Calculated properties

We ran HSE06 hybrid DFT on monoclinic LaBi$_{3}$TeO$_{8}$ in Cm, monoclinic and found that its theoretical band-gap energy is 2.48 eV.
When orthorhombic lithium fluoride LiF in Pnma, orthorhombic is calculated with EOM-CCSD, the mean F-center absorption energy (EOM-CCSD) is 5.15 eV, the F-centre transition energy (lowest band component, EOM-CCSD) is 4.89 eV and the F-center band splitting (EOM-CCSD) is 0.44 eV.
When tetragonal Lu$_{2}$Mg$_{7}$Sn intermetallic in P4/mmm, tetragonal is calculated with r2SCAN meta-GGA, the elastic shear modulus is 22 GPa and the E-modulus is 57 GPa.
We ran r2SCAN meta-GGA on LiBi3O8 in P2 and found that its magnetic moment per atom is 0.00 μB/atom.